First-principles data

a-GaZnO (Ga:Zn = 1:5), Zn atom (neighbours O at 1.95, 1.96 and 1.97 Å; nearest metal Ga at 2.68 Å; 4.86 Å from the defect) at an O vacancy holding one H (charge 0; as H on metal; the missing O was bonded to 1 Ga and 2 Zn; nearest metals Zn at 1.8 Å, Zn at 2.1 Å, Zn at 2.7 Å, Ga at 2.7 Å and Zn at 2.8 Å); LAK on r2SCAN geometries (remark: not checked against measurements; a learned potential made the glass; the isotropic part lacks core polarization; this form is never the stable one in HSE06); isotropic ⁶⁷Zn hyperfine coupling 263 MHz; principal ⁶⁷Zn hyperfine value (smallest in size) 252 MHz; principal ⁶⁷Zn hyperfine value (middle in size) 253 MHz; principal ⁶⁷Zn hyperfine value (largest in size) 284 MHz
amorphous Ga-Zn oxide (Ga:Zn = 2:1), Zn atom (neighbours O at 1.88, 1.90 and 1.92 Å; nearest metal Ga at 2.69 Å; 3.62 Å from the defect) at an O vacancy holding one H (charge 0; as H on metal; the missing O was bonded to 3 Ga; nearest metals Ga at 2.2 Å, Ga at 2.3 Å, Ga at 2.4 Å, Ga at 2.7 Å and Zn at 3.0 Å); LAK on r2SCAN geometries (remark: not checked against measurements; a learned potential made the glass; the isotropic part lacks core polarization; this form is never the stable one in HSE06); isotropic ⁶⁷Zn hyperfine coupling 23.9 MHz; principal ⁶⁷Zn hyperfine value (smallest in size) 15.7 MHz; principal ⁶⁷Zn hyperfine value (middle in size) 18.6 MHz; principal ⁶⁷Zn hyperfine value (largest in size) 37.2 MHz
a-GaZnO (Ga:Zn = 1:1), Zn atom (neighbours O at 1.90, 1.98 and 2.03 Å; H at 1.67 Å; nearest metal Ga at 2.98 Å; 1.67 Å from the defect) at an O vacancy holding one H (charge 0; as H on metal; the missing O was bonded to 1 Ga and 3 Zn; nearest metals Zn at 1.8 Å, Zn at 1.9 Å, Ga at 1.9 Å, Ga at 2.9 Å and Zn at 3.0 Å); LAK on r2SCAN geometries (remark: not checked against measurements; a learned potential made the glass; it may ionize in a larger cell; the isotropic part lacks core polarization; this form is never the stable one in HSE06); isotropic ⁶⁷Zn hyperfine coupling 9.5 MHz; principal ⁶⁷Zn hyperfine value (smallest in size) 5.7 MHz; principal ⁶⁷Zn hyperfine value (middle in size) 7.7 MHz; principal ⁶⁷Zn hyperfine value (largest in size) 15.0 MHz
a-InGaZnO (In:Ga:Zn = 4:2:3), Zn atom (neighbours O at 1.91, 1.95 and 2.09 Å; H at 1.68 Å; nearest metal In at 3.03 Å; 1.68 Å from the defect) at an O vacancy holding one H (charge 0; as H on metal; the missing O was bonded to 1 In, 1 Ga and 2 Zn; nearest metals Zn at 1.8 Å, Ga at 1.9 Å, Zn at 2.1 Å, In at 2.6 Å and Zn at 3.3 Å); HSE06 on r2SCAN geometries (remark: not checked against measurements; a learned potential made the glass; it may ionize in a larger cell; the isotropic part lacks core polarization; this form is never the stable one in HSE06); isotropic ⁶⁷Zn hyperfine coupling 6.7 MHz; principal ⁶⁷Zn hyperfine value (smallest in size) 4.6 MHz; principal ⁶⁷Zn hyperfine value (middle in size) 5.6 MHz; principal ⁶⁷Zn hyperfine value (largest in size) 9.8 MHz
a-InZnO (In:Zn = 1:5), Zn atom (neighbours O at 1.91, 1.94, 1.98 and 2.00 Å; nearest metal Zn at 2.87 Å; 5.08 Å from the defect) at an O vacancy with one H 2.0 Å away (charge 0; as H on metal; the missing O was bonded to 4 Zn; the metals nearest to the vacant site are Zn at 1.9 Å, Zn at 1.9 Å, Zn at 2.3 Å, Zn at 2.4 Å and Zn at 3.4 Å); HSE06 on r2SCAN geometries (remark: not checked against measurements; a learned potential made the glass; it may ionize in a larger cell; the isotropic part lacks core polarization; this form is never the stable one in HSE06); isotropic ⁶⁷Zn hyperfine coupling 19.0 MHz; principal ⁶⁷Zn hyperfine value (smallest in size) 17.7 MHz; principal ⁶⁷Zn hyperfine value (middle in size) 18.1 MHz; principal ⁶⁷Zn hyperfine value (largest in size) 21.3 MHz
a-InGaZnO (In:Ga:Zn = 1:1:4), Zn atom (neighbours O at 1.94, 1.95 and 2.04 Å; H at 1.71 Å; nearest metal Ga at 2.76 Å; 1.71 Å from the defect) at an O vacancy holding one H (charge 0; as H on metal; the missing O was bonded to 1 In and 2 Zn; nearest metals Zn at 1.8 Å, Zn at 1.9 Å, In at 2.5 Å, Zn at 2.8 Å and In at 3.0 Å); LAK on r2SCAN geometries (remark: not checked against measurements; a learned potential made the glass; the isotropic part lacks core polarization; this form is never the stable one in HSE06); isotropic ⁶⁷Zn hyperfine coupling 13.9 MHz; principal ⁶⁷Zn hyperfine value (smallest in size) 11.5 MHz; principal ⁶⁷Zn hyperfine value (middle in size) 13.3 MHz; principal ⁶⁷Zn hyperfine value (largest in size) 16.9 MHz